Ti-site Mo at the coherently matched interface of TiSi2(001) (C54 structure) with SiO2(0001) (α-quartz, O termination), substituting for Ti 1.3 Å from the interface plane, 1 solute per 0.59 nm², 1:1 surface-cell match, 0.1° rotation, SiO2 strained -2.9% and -3.4%, a < b < c setting | DFT-r2SCAN (remark: not checked against measurements; an idealized interface, with no sites tried inside the SiO2) | segregation energy from a substitutional site in bulk TiSi2 (negative if bound) 0.23 eV
pristine Ir(111), ordered monolayer of the thiol C11H24S (R-SH → RS* + ½ H2, R = undecyl) | BEEF-vdW on rev-vdW-DF2 geometries (remark: this kind of calculation missed its lab check) | packing density with the lowest energy per molecule (out of 3.93, 4.49 and 5.24) 3.93 molecules/nm²
Ni adatom on freestanding monolayer 2H-MoS2 under 2% biaxial tensile strain | DFT-HSE06 (remark: not checked against measurements) | binding energy of the free neutral atom to the sheet (positive if bound) 1.96 eV
C-substituted InAlP2 (P-4m2, 3.12% of In atoms replaced, dopant density 3.4×10²⁰ cm⁻³), ordered alloy host, neutral dopants in a periodic supercell, lattice fixed at undoped r2SCAN values, Cs site, without spin-orbit coupling | DFT-r2SCAN (remark: not checked against measurements; another form is close in energy, and other methods may prefer it; other states lie between the host-like edges) | calculated change in the band gap on doping (between the host-like band edges) 0.022 eV
bare Co(0001), W atom (in Cl3OW; bonded to O and 3 Cl, and to 3 Co of the surface) of reacted WOCl4 (split into Cl3OW (on Co) and Cl (on Co)), coverage 1.19 per nm² | PBEsol ΔSCF on r2SCAN+rVV10 geometries (remark: its lab check passed, but had no case like this; its calibration, in a metal, may not carry over; other products may be lower; less sure for a transition metal in a compound) | core-level W 4f7/2 binding energy (from the Fermi level, calibrated to one measured line) 32.58 eV
single Mg adatom on Ge(100)-(2×1):H (1 H per Ge dimer atom) | transition-state theory on rev-vdW-DF2 with r2SCAN+rVV10's prefactor (remark: the same calculation in r2SCAN+rVV10 missed its lab check on barriers; only a scale, as the barrier is under 3 kT) | rate per path of hopping in the easiest direction (250 °C) 2.2e+11 s⁻¹ | rate per path of hopping in the easiest direction (400 °C) 4.1e+11 s⁻¹
gas-phase abstraction from AlF3 by GeH3 to form AlF2 and GeH3F | PBE0-D3(BJ)//ωB97X-D3(BJ) | reaction enthalpy at 298 K 105.0 kJ/mol
reaction AlH2(dmap)* → AlH(dmap)* + H* on Al/Cu-terminated θ-CuAl2(101), dmap: 1-dimethylamino-2-propoxide | r2SCAN+rVV10//rev-vdW-DF2 (remark: the same calculation in rev-vdW-DF2 missed its lab check; the path may not begin at the reactant's pose) | energy of the transition state relative to the gas-phase reactant -1.91 eV
β-silicon nitride, C_Si-Hf_Si pair, total spin moment of 1 μB in the -1 charge state and 0 μB in the -2 charge state | DFT-r2SCAN (remark: it has rearranged away from the named sites) | mass-weighted displacement ΔQ between the charge states (-1/-2) 6.02 amu^½ Å | largest displacement of an atom between the charge states (-1/-2) 1.15 Å
pristine Pd(111), C atom (in C3H9Si; bonded to 3 H and Si; one of 3 alike) of reacted SiHMe3 (split into C3H9Si (on Pd) and H (on Pd)), 0.95 nm⁻² coverage | RPBE ΔSCF on r2SCAN+rVV10 geometries (remark: its lab check passed, but had no case like this; other products may be lower) | core-level C 1s binding energy (from the Fermi level, calibrated to one measured line) 283.23 eV
reactant complex of the gas-phase ligand exchange PtH2(MeCp)(CH3) + AlH3 → PtH3(MeCp) + AlH2(CH3), spin-zero state | PBE0-D3(BJ)//ωB97X-D3(BJ) (remark: not checked against measurements) | enthalpy at 298 K relative to the separated reactants -64.2 kJ/mol
clean GaAs(110), strained by −1.5% in its plane, reaction PH3(g) → PH2* + H* (dissociative adsorption; PH2 goes to the Ga atom and H to the As atom) at two bonded surface atoms (bare Ga and bare As), 1.31 nm² cell | transition-state theory on HSE06-D3(BJ)//r2SCAN+rVV10 (remark: r2SCAN+rVV10 missed its lab check on barriers) | log10 of the rate of crossing the barrier in s⁻¹ (from the gas at 1 Torr, per free site, 400 °C) -1.6 | log10 of the rate of crossing the barrier in s⁻¹ (from the gas at 1 Torr, per free site, 550 °C) -0.8 | log10 of the rate of crossing the barrier in s⁻¹ (from the gas at 1 Torr, per free site, 700 °C) -0.2 | log10 of the rate constant of crossing the barrier in s⁻¹ (from the adsorbed state, 400 °C) 2.0 | log10 of the rate constant of crossing the barrier in s⁻¹ (from the adsorbed state, 550 °C) 3.9 | log10 of the rate constant of crossing the barrier in s⁻¹ (from the adsorbed state, 700 °C) 5.3
HfF4(100) carrying one additional HfF4 formula unit, reaction Hf* + F* + HNMe2(g) → Hf(NMe2)* + HF(g) at the added Hf atom (originally bonded to 6 F), cell area 1.52 nm² | rev-vdW-DF2//r2SCAN+rVV10 (remark: not checked against measurements) | reaction energy of the ligand's uptake 0.76 eV
near-interface V_O at Si(001)/SiO2, interface model 3, d = 0.4 Å from interface 1 into a-SiO2, local coordination 2 × Si | HISS (remark: one site in one model; one charge is only metastable; the same calculation in HSE06 missed its lab check) | transition level above valence band of Si (+2/0) -0.99 eV | transition level above valence band of Si (+1/0) -2.36 eV
MgF2(110), ligand transfer F* + AlCl2(CH3) → Cl* + AlFCl(CH3), which hands Cl to a top Mg atom (originally bonded to 5 F), 1.58 nm² cell | ωB97M-V//r2SCAN+rVV10 (remark: not checked against measurements) | adsorption energy before reaction (negative if bound) -2.30 eV
molybdenum phosphide (P-6m2), fluorine trapped by the phosphorus vacancy, F coordination: 6 Mo + 1 P, incl. E_f of the P vacancy, μ_F from F2(g), μ_P from elemental P | PBEsol on rescaled r2SCAN geometries (remark: not checked against measurements) | solution energy (without zero-point energy) 1.35 eV | solution energy (with zero-point energy from r2SCAN) 1.37 eV
sphalerite-type AlN with Sr and Sn occupying 12.5% and 12.5% of the cation sublattice, respectively, stress-free, Al36Sr6Sn6N48 SQS supercell, one configuration | HSE06 on r2SCAN+rVV10 geometries (remark: not checked against measurements) | energy relative to the wurtzite phase 44.3 meV per formula unit
pristine W(110), surface W atom (bonded to 10 W, and to C and O of the adsorbate; level with the adsorbate-free surface's top heavy atom; one of 2 alike) beside the adsorbed product of the step Co(C5H5)(CO)* → Co(C5H5)* + CO* (earlier: CoCp(CO)2 dissociates at its bond to CO), 0.88 nm⁻² coverage | r2SCAN+rVV10 (remark: the product may have lower forms) | shortest bond length W-W 2.69 Å | longest bond length W-W 3.19 Å | bond length W-C (to the adsorbate) 2.26 Å | bond length W-O (to the adsorbate) 2.43 Å
carbon (Fd-3m), oxygen replacing carbon at the Shockley partial of 30° character, Burgers vector 1/6⟨112⟩, line along ⟨110⟩, glide plane (111), core structure: glide set, with its core atoms paired along the line, one defect per 10.1 Å of line | HSE06 on r2SCAN geometries (remark: the same calculation in r2SCAN missed its lab check in Si) | binding energy to the dislocation (positive if they attract, Fermi level 0.07 eV above the valence band) 2.82 eV | binding energy to the dislocation (positive if they attract, Fermi level 5.13 eV above the valence band) 4.08 eV
hafnium oxide (Pca21), point defect C_O, O site, CN = 3 (Hf), d_avg = 2.10 Å, M = 0 μB (q = 0), 1 μB (q = -1), metastable at q = -1 | HSE06 + one-dimensional multiphonon theory (remark: a lower electronic state was found; one vibration describes it poorly; from an extrapolated curve; such values missed their lab check badly, and real capture can be far faster) | direct multiphonon capture cross-section at 300 K (electron capture at charge 0) 9.8e-15 cm² | direct multiphonon capture cross-section at 150 K (electron capture at charge 0) 1.2e-14 cm² | direct multiphonon capture cross-section at 450 K (electron capture at charge 0) 8.5e-15 cm² | direct multiphonon capture coefficient at 300 K (electron capture at charge 0) 8.3e-08 cm³/s | activation energy of the capture cross-section near 300 K (electron capture at charge 0) -0.01 eV
InSb(110) clean surface, reaction Ga(CH3)3(g) → Ga(CH3)2* + CH3* (dissociative adsorption; Ga(CH3)2 goes to the Sb atom and CH3 to the In atom) at two bonded surface atoms (bare In and bare Sb), surface supercell of 1.80 nm² | HSE06-D3(BJ)//r2SCAN+rVV10 (remark: r2SCAN+rVV10 missed its lab check on barriers) | activation barrier (from the adsorbed state) 0.26 eV | transition-state energy (relative to the separated reactants) -0.54 eV | reverse barrier 0.61 eV | overall barrier (largest rise from any state to a later one) 0.26 eV
MgSe2Zn (P-4m2), point defect K_i, alloy with an ordered atomic arrangement | DD-RSH-CAM | distance from the K atom to its nearest neighbour, Mg (charge +1) 2.79 Å | distance from the K atom to its nearest neighbour, Se (charge 0) 2.87 Å
amorphous phase of In-Ga-Zn-O with 2:1:3 cation stoichiometry, O atom (bonded to 3 In and 1 Ga; 2.76 Å from the defect) at interstitial H (charge -1; as a hydroxyl; nearest metals Zn at 2.4 Å, Ga at 2.4 Å, In at 2.6 Å, In at 2.8 Å and Zn at 3.0 Å) | DFT-r2SCAN (remark: not checked against measurements; a learned potential made the glass; metals trap two of the electrons, and in HSE06 such forms are almost never as stable as charge +1; without the cell's charged background, about 0.2 eV higher per unit of positive charge; with the core hole its sign may differ) | initial-state O 1s binding-energy shift (relative to its element's mean in the defect-free film) -0.23 eV | initial-state O 1s binding-energy shift (relative to the same atom without the defect) -0.17 eV
bare (110) face of InP, reaction Si2H6(g) → SiH3* + SiH3* (dissociative adsorption; SiH3 goes to the In atom and SiH3 to the P atom) at two bonded surface atoms (bare In and bare P), simulation cell of area 1.47 nm² | HSE06-D3(BJ)//r2SCAN+rVV10 (remark: not checked against measurements) | adsorption energy before reaction (negative if bound) -0.81 eV | reaction energy (from the separated reactants to the product) -1.46 eV
reactant complex of the gas-phase oxidative addition NbHCp2 + HCl → NbH2Cp2Cl, total spin 1 | ωB97X-D3(BJ) | Cl-H distance (bond that the reaction breaks) 1.33 Å | Cl-H Mayer bond order (bond that the reaction breaks) 0.83 | Nb-Cl distance (bond that the reaction forms) 3.80 Å | Nb-Cl Mayer bond order (bond that the reaction forms) 0.09 | Nb-H distance (bond that the reaction forms) 2.65 Å | Nb-H Mayer bond order (bond that the reaction forms) 0.08
CoH(PF3)4* on Co/Si-terminated CoSi(100) precovered with 20.5 Co*/nm², A = 1.56 nm² | optB88-vdW//rev-vdW-DF2 (remark: the same calculation in rev-vdW-DF2 missed its lab check on clean surfaces; it may split as it lands; it binds differently on the clean surface) | change in adsorption energy from the clean surface (positive if weaker) -0.09 eV
gas-phase reaction HfCpCl3 + Si(NH2)(OSiH3)3 → Hf(NHSi(OSiH3)3)CpCl2 + HCl, second reactant: a molecular model of an amino group on oxide; surface modeled: silicon oxynitride | transition-state theory with Eckart tunneling on ωB97M-V//ωB97X-D3(BJ) (remark: not checked against measurements; another of the model's groups binds in the highest saddle, which may lie too low) | log10 of the reaction probability per collision (100 °C, high-pressure limit) -13.9 | log10 of the reaction probability per collision (200 °C, high-pressure limit) -13.0 | log10 of the reaction probability per collision (300 °C, high-pressure limit) -12.3 | log10 of the reaction probability per collision (400 °C, high-pressure limit) -11.9
alpha-Al2O3 (R-3c), Ca on Al's site next to Zr on Al's site, charge -1, spin 1/2, about C3 symmetry, nucleus: O with 2 Al at 1.81 to 1.82 Å, 1 Zr at 2.14 Å and 1 Ca at 2.29 Å, 2.14 Å from the atom with the most spin, mean of 3 alike | DD-PBE0 on HSE06 geometries | isotropic ¹⁷O hyperfine coupling a -1.38 MHz | axial ¹⁷O hyperfine coupling b (A∥ = a + 2b) -2.99 MHz | quadrupole coupling eQVzz/h of ¹⁷O -3.53 MHz | net spin on the atom (in its Voronoi cell) 0.033 electrons
gaseous ZrF4(NCMe)⁻, doublet, rearranged, anion of: (acetonitrile)tetrafluorozirconium | ωB97X-D3(BJ) | zero-point energy 1.457 eV
amorphous phase of In-Ga-Zn-O with 1:1:2 cation stoichiometry, O atom (bonded to 2 Ga and 1 Zn; 2.03 Å from the defect) at an O vacancy with one H 3.1 Å away (charge -1; as H on metal; the missing O was bonded to 2 Ga and 1 Zn; the metals nearest to the vacant site are In at 1.8 Å, Zn at 2.1 Å, Ga at 2.7 Å, In at 3.0 Å and Ga at 3.1 Å) | HSE06 on r2SCAN geometries (remark: such values missed their lab check; a learned potential made the glass; it may ionize in a larger cell; metals trap two of the electrons, and in HSE06 such forms are almost never as stable as charge +1) | quadrupole coupling C_Q of ¹⁷O 4.17 MHz
amorphous InGaZnO4 of low density (5.24 g/cm³), O atom (neighbours Ga at 1.84 Å (which has 4 O), Ga at 1.97 Å (5 O), Zn at 2.03 Å (5 O), In at 2.64 Å (5 O); 2.25 Å from the defect) at an O vacancy (charge +2; the missing O was bonded to 1 In and 2 Ga; nearest metals Ga at 2.0 Å, In at 2.6 Å, Zn at 2.8 Å, Ga at 2.8 Å and Ga at 3.2 Å) | HSE06 ΔSCF on r2SCAN geometries (remark: not checked against measurements; a learned potential made the glass; includes a lasting rearrangement of the glass; without the cell's charged background, about 0.2 eV higher per unit of positive charge) | core-level O 1s binding-energy shift (relative to its element's mean in the defect-free film) -0.17 eV
amorphous phase of In-Ga-Zn-O with 1:4:1 cation stoichiometry, Zn atom (neighbours O at 1.88, 2.03, 2.03 and 2.15 Å; nearest metal Ga at 2.82 Å; 2.36 Å from the defect) at an O vacancy (charge +2; the missing O was bonded to 1 Ga and 2 Zn; nearest metals Ga at 2.2 Å, Zn at 2.4 Å, Zn at 2.6 Å, Ga at 3.2 Å and Ga at 3.5 Å) | DFT-r2SCAN (remark: not checked against measurements; a learned potential made the glass; includes a lasting rearrangement of the glass; without the cell's charged background, about 0.2 eV higher per unit of positive charge; with the core hole its sign may differ) | initial-state Zn 1s binding-energy shift (relative to its element's mean in the defect-free film) 1.12 eV | initial-state Zn 1s binding-energy shift (relative to the same atom without the defect) 1.10 eV